DFT results

Calculations on H2O adsorbed on bare 4H-SiC(11-20) (coverage 0.93 per nm², reacted: split into OH (on Si) and H (on C), 1 O-H bond opened) with r2SCAN+rVV10 yield a nonlocal dispersion term of the adsorption energy of -0.12 eV.